DFT results

Calculations on Tl2NiCl5 (space group I4mm) with HISS (remark: doubtful) yield a hole mass (harmonic mean over directions) of 1.124 m_e.
With PET-MAD-S 1.6 (machine-learned potential), we obtain for Ga5Sb3Se3 (space group Pmm2) a volume of 28.2 Å³/atom.
With PBEsol, we obtain for Ta2HfC (space group P63/mmc) (at 15 GPa) a calculated band gap of 0.00 eV.
Calculations on Ta5Al (space group C2/m) with EAM (force field) (remark: doubtful: it relaxed to a cell whose proportions differ from the given one's by over 8%) yield a volume of 18.2 Å³/atom.
Calculations on Mn3Al (space group P63/mmc) with LDA (remark: not the ground state) yield a calculated band gap of 0.00 eV.
Calculations on rocksalt silver(I) chloride with PBEsol yield a density of 5.897 g/cm³, a mean distance to the nearest neighbour of 2.722 Å, a lattice constant a of 5.445 Å and a mean distance from the Ag site to its 6 nearest neighbours of 2.722 Å. Experiment gives it a density of 5.589 g/cm³ (rock salt, 293 K, X-ray) and a = 5.547 Å (sodium chloride structure).
Calculations on Co3Sn2AgIn2 (space group R3m) with r²SCAN yield a volume of 17.5 Å³/atom.
Calculations on LaYAl2O6 (space group P-3m1) with r²SCAN yield an onset of strong absorption (10 per μm) of 5.132 eV, a reflectance at 589 nm of 10.35 %, a refractive index at 589 nm of 1.949, an extinction coefficient at 589 nm of 0.000, a refractive index at 193 nm of 2.471 and an extinction coefficient at 193 nm of 0.443.
Calculations on Au2CuP (space group P4/mmm) with PET-MAD-S 1.6 (machine-learned potential) yield a volume of 15.4 Å³/atom.
Calculations on Cr2BiTe6 (space group P-31m) (magnetic moments reversed on every other (0001) plane) with r²SCAN yield a calculated band gap of 0.00 eV.
With HSE06+D3, we obtain for ordered GaTe0.5S0.5 (space group R3m) a mean electron mass of 0.20 m_e.
Calculations on NaLi2LuP2 (space group P-3m1) with PBEsol yield a static permittivity of 30.1.
With OFR2, we obtain for Rh4Ni3PtGe4 (space group P-43m) (at 6 GPa) a calculated band gap of 0.00 eV.
With rVV10, we obtain for Pb4H6Cl10Si4 (space group P-1) (-2.4% uniaxial strain parallel to [100]) a volume of 24.8 Å³/atom.
Calculations on Sn3Si2GeN8 (space group Cm) (at 5 GPa) with LDA yield a calculated smallest direct gap of 1.520 eV.
With PET-OMat-S (machine-learned potential), we obtain for Cr3Mn4 (space group I4/mmm) a lowest optical phonon at the zone centre (negative if imaginary) of 81.72 cm⁻¹.